First-principles data

ordered Cs0.5Rb0.5InBr3 [Cm, #8] / PBEsol+D3 (remark: doubtful: it includes the strain energy of another functional's geometry) / energy of mixing from CsInBr3 and RbInBr3 in the Imm2 structure: -4.766 meV/atom